Relaxed structures from a DFT study of H2 adsorbed on Al-terminated Al3Ta(110) precovered with 6.5 I per nm²

They can include metastable forms and reference structures, such as a clean host or a free molecule. Learned potentials proposed many of the starting structures, and made any amorphous part.

A slab (Al66H2I9Ta18), relaxed in rev-vdW-DF2 with the first 48 atoms held:
95
Lattice="10.8783 0 0 -2.7196 12.8247 0 0 0 27.5" pbc="T T F"
Al 1.36 2.138 6
Al 4.079 2.138 6
Al 6.799 2.138 6
Al 9.518 2.138 6
Al -1.36 6.412 6
Al 1.36 6.412 6
Al 4.079 6.412 6
Al 6.799 6.412 6
Al -1.36 10.687 6
Al 1.36 10.687 6
Al 4.079 10.687 6
Al 6.799 10.687 6
Al 0 0 7.36
Ta 2.72 0 7.36
Al 5.439 0 7.36
Ta 8.159 0 7.36
Ta 0 4.275 7.36
Al 2.72 4.275 7.36
Ta 5.439 4.275 7.36
Al 8.159 4.275 7.36
Al 0 8.55 7.36
Ta 2.72 8.55 7.36
Al 5.439 8.55 7.36
Ta 8.159 8.55 7.36
Al 1.36 2.138 8.72
Al 4.079 2.138 8.72
Al 6.799 2.138 8.72
Al 9.518 2.138 8.72
Al -1.36 6.412 8.72
Al 1.36 6.412 8.72
Al 4.079 6.412 8.72
Al 6.799 6.412 8.72
Al -1.36 10.687 8.72
Al 1.36 10.687 8.72
Al 4.079 10.687 8.72
Al 6.799 10.687 8.72
Ta 0 0 10.079
Al 2.72 0 10.079
Ta 5.439 0 10.079
Al 8.159 0 10.079
Al 0 4.275 10.079
Ta 2.72 4.275 10.079
Al 5.439 4.275 10.079
Ta 8.159 4.275 10.079
Ta 0 8.55 10.079
Al 2.72 8.55 10.079
Ta 5.439 8.55 10.079
Al 8.159 8.55 10.079
Al 1.372 2.145 11.431
Al 4.077 2.14 11.448
Al 6.79 2.128 11.415
Al 9.531 2.132 11.447
Al 1.347 6.418 11.447
Al 4.088 6.422 11.415
Al 6.801 6.409 11.448
Al 9.506 6.404 11.431
Al -1.359 10.687 11.383
Al 1.362 10.702 11.406
Al 6.796 10.673 11.406
Al 4.079 10.687 11.465
Ta 8.165 0.006 12.704
Ta 0 4.275 12.712
Ta 5.439 4.275 12.697
Ta 2.712 8.544 12.705
Ta 2.732 0.058 12.886
Ta 8.146 8.491 12.888
Al 5.465 0.019 12.995
Al -0.004 0.062 12.984
Al 8.16 4.229 12.964
Al 2.718 4.321 12.964
Al 0.004 8.488 12.984
Al 5.413 8.531 12.996
Al 1.457 10.572 14.022
Al -1.362 10.687 13.991
Al 6.702 10.803 14.023
Al 6.84 2.149 14.118
Al 4.039 6.401 14.12
Al 9.515 2.138 14.215
Al 1.314 2.252 14.174
Al -1.313 6.297 14.176
Al 1.364 6.411 14.214
Al 4.129 2.294 14.259
Al 6.749 6.256 14.258
Al 4.08 10.688 14.265
I 0.152 11.993 15.943
I 7.997 9.381 15.951
I 2.438 3.13 16.446
I 8.431 5.416 16.442
I 9.932 1.219 16.642
I 5.981 1.819 16.567
I 4.889 6.733 16.573
I 0.936 7.33 16.638
I 4.069 10.69 16.853
H 1.375 12.76 19.335
H 3.501 0.386 19.435

A slab (Al66H2I9Ta18), relaxed in rev-vdW-DF2 with the first 48 atoms held:
95
Lattice="10.8783 0 0 -2.7196 12.8247 0 0 0 27.5" pbc="T T F"
Al 1.36 2.138 6
Al 4.079 2.138 6
Al 6.799 2.138 6
Al 9.518 2.138 6
Al -1.36 6.412 6
Al 1.36 6.412 6
Al 4.079 6.412 6
Al 6.799 6.412 6
Al -1.36 10.687 6
Al 1.36 10.687 6
Al 4.079 10.687 6
Al 6.799 10.687 6
Al 0 0 7.36
Ta 2.72 0 7.36
Al 5.439 0 7.36
Ta 8.159 0 7.36
Ta 0 4.275 7.36
Al 2.72 4.275 7.36
Ta 5.439 4.275 7.36
Al 8.159 4.275 7.36
Al 0 8.55 7.36
Ta 2.72 8.55 7.36
Al 5.439 8.55 7.36
Ta 8.159 8.55 7.36
Al 1.36 2.138 8.72
Al 4.079 2.138 8.72
Al 6.799 2.138 8.72
Al 9.518 2.138 8.72
Al -1.36 6.412 8.72
Al 1.36 6.412 8.72
Al 4.079 6.412 8.72
Al 6.799 6.412 8.72
Al -1.36 10.687 8.72
Al 1.36 10.687 8.72
Al 4.079 10.687 8.72
Al 6.799 10.687 8.72
Ta 0 0 10.079
Al 2.72 0 10.079
Ta 5.439 0 10.079
Al 8.159 0 10.079
Al 0 4.275 10.079
Ta 2.72 4.275 10.079
Al 5.439 4.275 10.079
Ta 8.159 4.275 10.079
Ta 0 8.55 10.079
Al 2.72 8.55 10.079
Ta 5.439 8.55 10.079
Al 8.159 8.55 10.079
Al 1.368 2.147 11.415
Al 4.082 2.134 11.448
Al 6.787 2.13 11.431
Al 9.505 2.143 11.446
Al -1.357 6.427 11.406
Al 4.077 6.398 11.406
Al 6.799 6.412 11.383
Al -1.362 10.691 11.448
Al 1.351 10.678 11.416
Al 4.092 10.681 11.446
Al 6.811 10.695 11.431
Al 1.36 6.412 11.465
Ta 2.72 0 12.697
Ta 8.159 0 12.712
Ta -0.007 4.269 12.705
Ta 2.727 8.556 12.705
Ta 5.427 4.217 12.887
Ta 8.171 8.608 12.887
Al -0.001 0.046 12.963
Al 8.163 4.213 12.984
Al 2.694 4.256 12.996
Al 0.026 8.569 12.996
Al 5.435 8.611 12.984
Al 2.721 12.778 12.964
Al -1.263 6.296 14.023
Al 6.799 6.412 13.991
Al 3.982 6.528 14.023
Al 1.32 2.126 14.121
Al 1.399 10.699 14.122
Al 6.846 2.023 14.174
Al 9.523 2.136 14.213
Al 4.075 10.689 14.213
Al 6.752 10.801 14.174
Al 4.03 1.98 14.259
Al 1.36 6.412 14.264
Al -1.309 10.844 14.257
I 5.281 5.107 15.949
I 8.319 7.719 15.949
I 5.708 1.145 16.439
I 7.897 11.679 16.437
I 2.166 2.457 16.575
I 9.095 3.057 16.639
I 4.51 9.766 16.636
I 0.562 10.368 16.579
I 1.361 6.412 16.85
H 8.315 0.345 19.136
H 5.329 12.467 19.13

A slab (Al66H2I9Ta18), relaxed in rev-vdW-DF2 with the first 48 atoms held:
95
Lattice="10.8783 0 0 -2.7196 12.8247 0 0 0 27.5" pbc="T T F"
Al 1.36 2.138 6
Al 4.079 2.138 6
Al 6.799 2.138 6
Al 9.518 2.138 6
Al -1.36 6.412 6
Al 1.36 6.412 6
Al 4.079 6.412 6
Al 6.799 6.412 6
Al -1.36 10.687 6
Al 1.36 10.687 6
Al 4.079 10.687 6
Al 6.799 10.687 6
Al 0 0 7.36
Ta 2.72 0 7.36
Al 5.439 0 7.36
Ta 8.159 0 7.36
Ta 0 4.275 7.36
Al 2.72 4.275 7.36
Ta 5.439 4.275 7.36
Al 8.159 4.275 7.36
Al 0 8.55 7.36
Ta 2.72 8.55 7.36
Al 5.439 8.55 7.36
Ta 8.159 8.55 7.36
Al 1.36 2.138 8.72
Al 4.079 2.138 8.72
Al 6.799 2.138 8.72
Al 9.518 2.138 8.72
Al -1.36 6.412 8.72
Al 1.36 6.412 8.72
Al 4.079 6.412 8.72
Al 6.799 6.412 8.72
Al -1.36 10.687 8.72
Al 1.36 10.687 8.72
Al 4.079 10.687 8.72
Al 6.799 10.687 8.72
Ta 0 0 10.079
Al 2.72 0 10.079
Ta 5.439 0 10.079
Al 8.159 0 10.079
Al 0 4.275 10.079
Ta 2.72 4.275 10.079
Al 5.439 4.275 10.079
Ta 8.159 4.275 10.079
Ta 0 8.55 10.079
Al 2.72 8.55 10.079
Ta 5.439 8.55 10.079
Al 8.159 8.55 10.079
Al 1.368 2.147 11.415
Al 4.082 2.134 11.448
Al 6.787 2.13 11.431
Al 9.505 2.143 11.447
Al -1.357 6.427 11.406
Al 4.077 6.398 11.406
Al 6.799 6.412 11.383
Al -1.362 10.691 11.448
Al 1.351 10.678 11.416
Al 4.092 10.681 11.446
Al 6.811 10.695 11.431
Al 1.36 6.412 11.464
Ta 2.719 0 12.697
Ta 8.159 0 12.712
Ta -0.007 4.269 12.704
Ta 2.727 8.556 12.705
Ta 5.427 4.216 12.888
Ta 8.171 8.608 12.888
Al -0.001 0.046 12.964
Al 8.163 4.213 12.985
Al 2.694 4.256 12.995
Al 0.026 8.569 12.996
Al 5.435 8.612 12.984
Al 2.721 12.779 12.964
Al -1.263 6.297 14.023
Al 6.799 6.412 13.992
Al 3.982 6.528 14.023
Al 1.319 2.126 14.118
Al 1.399 10.698 14.121
Al 6.846 2.022 14.175
Al 9.523 2.136 14.214
Al 4.075 10.689 14.212
Al 6.752 10.802 14.176
Al 4.03 1.98 14.26
Al 1.36 6.412 14.262
Al -1.31 10.844 14.258
I 5.281 5.108 15.95
I 8.317 7.719 15.95
I 5.719 1.139 16.443
I 7.886 11.684 16.442
I 2.178 2.457 16.569
I 9.104 3.052 16.64
I 4.504 9.774 16.637
I 0.55 10.369 16.574
I 1.356 6.407 16.848
H 2.362 8.7 19.432
H 2.368 8.84 20.17

A slab (Al66H2I9Ta18), relaxed in rev-vdW-DF2 with the first 48 atoms held:
95
Lattice="10.8783 0 0 -2.7196 12.8247 0 0 0 27.5" pbc="T T F"
Al 1.36 2.138 6
Al 4.079 2.138 6
Al 6.799 2.138 6
Al 9.518 2.138 6
Al -1.36 6.412 6
Al 1.36 6.412 6
Al 4.079 6.412 6
Al 6.799 6.412 6
Al -1.36 10.687 6
Al 1.36 10.687 6
Al 4.079 10.687 6
Al 6.799 10.687 6
Al 0 0 7.36
Ta 2.72 0 7.36
Al 5.439 0 7.36
Ta 8.159 0 7.36
Ta 0 4.275 7.36
Al 2.72 4.275 7.36
Ta 5.439 4.275 7.36
Al 8.159 4.275 7.36
Al 0 8.55 7.36
Ta 2.72 8.55 7.36
Al 5.439 8.55 7.36
Ta 8.159 8.55 7.36
Al 1.36 2.138 8.72
Al 4.079 2.138 8.72
Al 6.799 2.138 8.72
Al 9.518 2.138 8.72
Al -1.36 6.412 8.72
Al 1.36 6.412 8.72
Al 4.079 6.412 8.72
Al 6.799 6.412 8.72
Al -1.36 10.687 8.72
Al 1.36 10.687 8.72
Al 4.079 10.687 8.72
Al 6.799 10.687 8.72
Ta 0 0 10.079
Al 2.72 0 10.079
Ta 5.439 0 10.079
Al 8.159 0 10.079
Al 0 4.275 10.079
Ta 2.72 4.275 10.079
Al 5.439 4.275 10.079
Ta 8.159 4.275 10.079
Ta 0 8.55 10.079
Al 2.72 8.55 10.079
Ta 5.439 8.55 10.079
Al 8.159 8.55 10.079
Al 1.372 2.146 11.431
Al 4.077 2.141 11.448
Al 6.79 2.128 11.415
Al 9.531 2.132 11.447
Al 1.347 6.418 11.447
Al 4.088 6.422 11.415
Al 6.801 6.409 11.448
Al 9.506 6.404 11.431
Al -1.359 10.687 11.383
Al 1.362 10.702 11.406
Al 6.796 10.673 11.406
Al 4.079 10.687 11.465
Ta 8.165 0.006 12.704
Ta 0 4.275 12.712
Ta 5.439 4.275 12.697
Ta 2.712 8.544 12.705
Ta 2.732 0.058 12.887
Ta 8.146 8.491 12.888
Al 5.465 0.019 12.995
Al -0.004 0.062 12.984
Al 8.16 4.229 12.964
Al 2.718 4.321 12.964
Al 0.004 8.488 12.984
Al 5.413 8.531 12.996
Al 1.457 10.572 14.022
Al -1.361 10.687 13.991
Al 6.702 10.803 14.023
Al 6.839 2.149 14.118
Al 4.039 6.401 14.119
Al 9.515 2.138 14.214
Al 1.314 2.252 14.174
Al -1.313 6.297 14.175
Al 1.364 6.411 14.214
Al 4.129 2.294 14.259
Al 6.749 6.256 14.259
Al 4.08 10.688 14.264
I 0.153 11.994 15.943
I 7.998 9.381 15.95
I 2.44 3.129 16.445
I 8.435 5.415 16.443
I 9.934 1.218 16.64
I 5.982 1.817 16.568
I 4.893 6.732 16.572
I 0.94 7.33 16.639
I 4.075 10.686 16.852
H 1.662 12.382 19.241
H 1.081 12.739 19.557

A slab (Al66H2I9Ta18), relaxed in rev-vdW-DF2 with the first 48 atoms held:
95
Lattice="10.8783 0 0 -2.7196 12.8247 0 0 0 27.5" pbc="T T F"
Al 1.36 2.138 6
Al 4.079 2.138 6
Al 6.799 2.138 6
Al 9.518 2.138 6
Al -1.36 6.412 6
Al 1.36 6.412 6
Al 4.079 6.412 6
Al 6.799 6.412 6
Al -1.36 10.687 6
Al 1.36 10.687 6
Al 4.079 10.687 6
Al 6.799 10.687 6
Al 0 0 7.36
Ta 2.72 0 7.36
Al 5.439 0 7.36
Ta 8.159 0 7.36
Ta 0 4.275 7.36
Al 2.72 4.275 7.36
Ta 5.439 4.275 7.36
Al 8.159 4.275 7.36
Al 0 8.55 7.36
Ta 2.72 8.55 7.36
Al 5.439 8.55 7.36
Ta 8.159 8.55 7.36
Al 1.36 2.138 8.72
Al 4.079 2.138 8.72
Al 6.799 2.138 8.72
Al 9.518 2.138 8.72
Al -1.36 6.412 8.72
Al 1.36 6.412 8.72
Al 4.079 6.412 8.72
Al 6.799 6.412 8.72
Al -1.36 10.687 8.72
Al 1.36 10.687 8.72
Al 4.079 10.687 8.72
Al 6.799 10.687 8.72
Ta 0 0 10.079
Al 2.72 0 10.079
Ta 5.439 0 10.079
Al 8.159 0 10.079
Al 0 4.275 10.079
Ta 2.72 4.275 10.079
Al 5.439 4.275 10.079
Ta 8.159 4.275 10.079
Ta 0 8.55 10.079
Al 2.72 8.55 10.079
Ta 5.439 8.55 10.079
Al 8.159 8.55 10.079
Al 1.368 2.147 11.416
Al 4.082 2.134 11.448
Al 6.787 2.13 11.431
Al 9.505 2.143 11.446
Al -1.357 6.427 11.406
Al 4.077 6.398 11.406
Al 6.799 6.412 11.383
Al -1.362 10.691 11.448
Al 1.351 10.678 11.415
Al 4.092 10.682 11.446
Al 6.811 10.695 11.431
Al 1.36 6.412 11.465
Ta 2.72 0 12.697
Ta 8.159 0 12.712
Ta -0.007 4.269 12.705
Ta 2.726 8.556 12.704
Ta 5.427 4.217 12.887
Ta 8.171 8.608 12.887
Al -0.001 0.046 12.963
Al 8.163 4.213 12.983
Al 2.693 4.255 12.996
Al 0.026 8.569 12.996
Al 5.435 8.611 12.984
Al 2.721 12.779 12.963
Al -1.263 6.297 14.023
Al 6.798 6.412 13.992
Al 3.982 6.528 14.023
Al 1.321 2.126 14.123
Al 1.4 10.699 14.12
Al 6.846 2.023 14.175
Al 9.523 2.136 14.213
Al 4.075 10.689 14.213
Al 6.752 10.801 14.173
Al 4.029 1.981 14.258
Al 1.36 6.412 14.264
Al -1.31 10.845 14.26
I 5.279 5.107 15.95
I 8.316 7.718 15.949
I 5.699 1.147 16.437
I 7.888 11.68 16.439
I 2.156 2.457 16.579
I 9.085 3.057 16.636
I 4.501 9.763 16.638
I 0.552 10.367 16.574
I 1.357 6.413 16.85
H 5.236 12.38 19.023
H 8.203 0.233 19.235

A slab (Al66I9Ta18), relaxed in rev-vdW-DF2 with the first 48 atoms held:
93
Lattice="10.8783 0 0 -2.7196 12.8247 0 0 0 27.5" pbc="T T F"
Al 1.36 2.138 6
Al 4.079 2.138 6
Al 6.799 2.138 6
Al 9.518 2.138 6
Al -1.36 6.412 6
Al 1.36 6.412 6
Al 4.079 6.412 6
Al 6.799 6.412 6
Al -1.36 10.687 6
Al 1.36 10.687 6
Al 4.079 10.687 6
Al 6.799 10.687 6
Al 0 0 7.36
Ta 2.72 0 7.36
Al 5.439 0 7.36
Ta 8.159 0 7.36
Ta 0 4.275 7.36
Al 2.72 4.275 7.36
Ta 5.439 4.275 7.36
Al 8.159 4.275 7.36
Al 0 8.55 7.36
Ta 2.72 8.55 7.36
Al 5.439 8.55 7.36
Ta 8.159 8.55 7.36
Al 1.36 2.138 8.72
Al 4.079 2.138 8.72
Al 6.799 2.138 8.72
Al 9.518 2.138 8.72
Al -1.36 6.412 8.72
Al 1.36 6.412 8.72
Al 4.079 6.412 8.72
Al 6.799 6.412 8.72
Al -1.36 10.687 8.72
Al 1.36 10.687 8.72
Al 4.079 10.687 8.72
Al 6.799 10.687 8.72
Ta 0 0 10.079
Al 2.72 0 10.079
Ta 5.439 0 10.079
Al 8.159 0 10.079
Al 0 4.275 10.079
Ta 2.72 4.275 10.079
Al 5.439 4.275 10.079
Ta 8.159 4.275 10.079
Ta 0 8.55 10.079
Al 2.72 8.55 10.079
Ta 5.439 8.55 10.079
Al 8.159 8.55 10.079
Al 1.368 2.147 11.415
Al 4.082 2.134 11.448
Al 6.787 2.13 11.431
Al 9.505 2.143 11.446
Al -1.357 6.427 11.406
Al 4.077 6.398 11.406
Al 6.799 6.412 11.383
Al -1.362 10.691 11.448
Al 1.351 10.678 11.416
Al 4.092 10.681 11.446
Al 6.811 10.695 11.431
Al 1.36 6.412 11.465
Ta 2.72 0 12.697
Ta 8.159 0 12.712
Ta -0.007 4.269 12.705
Ta 2.727 8.556 12.705
Ta 5.427 4.217 12.887
Ta 8.171 8.608 12.887
Al -0.001 0.046 12.963
Al 8.163 4.213 12.984
Al 2.694 4.256 12.996
Al 0.026 8.569 12.996
Al 5.435 8.611 12.984
Al 2.721 12.778 12.964
Al -1.263 6.296 14.023
Al 6.799 6.412 13.991
Al 3.982 6.528 14.023
Al 1.32 2.126 14.121
Al 1.399 10.699 14.122
Al 6.846 2.023 14.174
Al 9.523 2.136 14.213
Al 4.075 10.689 14.213
Al 6.752 10.801 14.174
Al 4.03 1.98 14.259
Al 1.36 6.412 14.264
Al -1.309 10.844 14.257
I 5.281 5.107 15.949
I 8.319 7.719 15.949
I 5.708 1.145 16.439
I 7.897 11.679 16.437
I 2.166 2.457 16.575
I 9.095 3.057 16.639
I 4.51 9.766 16.636
I 0.562 10.368 16.579
I 1.361 6.412 16.85
